Crystal & Space group & System & Method & Remark & Highest zone-center phonon frequency [cm-1] \\
\hline
In₂PAs & P4̄m2, No. 115 & -2% uniaxial strain along [001] & GGA-PBEsol & without LO-TO splitting & 300 \\
ScNbVMo & Pm, No. 6 & - & PET-OMAD-S (machine-learned potential) & without LO-TO splitting & 267 \\